DFT results

Fe$_{3}$Ga$_{2}$La$_{5}$ in I2$_{1}$3 by DFT-r2SCAN -> states at the Fermi level per eV per atom of its element (La 5d) 0.61, states at the Fermi level per eV per atom of its element (La 4f) 0.084, states at the Fermi level per eV per atom of its element (Fe 3d) 0.80, states at the Fermi level per eV per atom of its element (Ga 4s) 0.019, states at the Fermi level per eV per atom of its element (Ga 4p) 0.40